crystal, method, remark, result
amorphous C92H8 at 3.455 g/cm³, r2SCAN+rVV10, a learned potential made the glass, E-modulus 982.790 GPa; mean coordination 3.903; mean bond length 1.507 Å; formation energy per atom 0.596 eV/atom; pressure (p) 38.859 GPa
"amorphous B:H (37 at.% H, 1.766 g/cm3)", r2SCAN+rVV10, a learned potential made the glass, E-modulus 138.732 GPa; mean coordination 6.205; mean bond length 1.775 Å; formation energy per atom 0.065 eV/atom; pressure (p) 8.175 GPa
"amorphous Si₀.₉₀₁C₀.₀₉₉:H (19 at.% H, 1.978 g/cm3)", r2SCAN+rVV10, a learned potential made the glass, E-modulus 81.429 GPa; mean coordination 3.950; mean bond length 2.317 Å; formation energy per atom 0.214 eV/atom; pressure (p) -1.305 GPa
amorphous SiN₀.₅₆₂ (2.630 g/cm3), r2SCAN+rVV10, a learned potential made the glass, E-modulus 170.484 GPa; mean coordination 3.627; mean bond length 2.001 Å; formation energy per atom -0.519 eV/atom; pressure (p) -1.645 GPa
"amorphous Si₀.₇₄₂N₀.₂₅₈:H (7 at.% H, 2.191 g/cm3)", r2SCAN+rVV10, a learned potential made the glass, E-modulus 111.458 GPa; mean coordination 3.675; mean bond length 2.130 Å; formation energy per atom -0.221 eV/atom; pressure (p) -4.003 GPa
amorphous Si67C33 at 2.352 g/cm³, r2SCAN+rVV10, a learned potential made the glass, E-modulus 143.010 GPa; mean bond length 2.083 Å; formation energy per atom 0.289 eV/atom; pressure (p) -6.712 GPa
amorphous Si48B27N25 at 2.576 g/cm³, r2SCAN+rVV10, a learned potential made the glass, E-modulus 169.360 GPa; mean coordination 3.780; mean bond length 1.940 Å; formation energy per atom -0.243 eV/atom; pressure (p) 1.510 GPa
"amorphous Si₀.₀₉₃C₀.₉₀₇:H (14 at.% H, 2.128 g/cm3)", r2SCAN+rVV10, a learned potential made the glass, E-modulus 191.240 GPa; mean coordination 3.213; mean bond length 1.541 Å; formation energy per atom 0.408 eV/atom; pressure (p) 0.848 GPa